Simulation summary

Crystal  Symmetry  System  Method  Remark  Result
lead bromide  Pnma, no. 62  under uniaxial strain of -1% in the [100] direction  optB88-vdW  -  computed energy gap 2.46 eV
TaNbO5  Pmc2_1, no. 26  uniaxially strained by +1.5% along [010], zero transverse strain  DFT (PBE)  doubtful  hole effective mass (harmonic mean over directions) 5.186 m_0